We ran an optimally tuned hybrid with spin-orbit coupling on monoclinic Sn2SI2 (space group C2/m, No. 12) and found that its calculated band gap is 2.24 eV. When rhombohedral H2SiO2 (space group R-3m, No. 166) is calculated with r2SCAN meta-GGA, the calculated band gap is 7.41 eV. When rhombohedral In2Se2S (space group R3m, No. 160) is calculated with DD-RSH-CAM with spin-orbit coupling, the calculated band gap is 1.76 eV. When triclinic KMoS2 (potassium molybdenum sulfide) (space group P-1, No. 2) is calculated with HSE06 hybrid DFT, the calculated band gap is 1.32 eV.